## anti-NiAs-type niobium(III) nitride, substitutional La on the Nb site (La_Nb), site fraction 1/18
LDA results
electronic density of states near the Fermi level (within about 0.4 eV): 0.276 states/eV per atom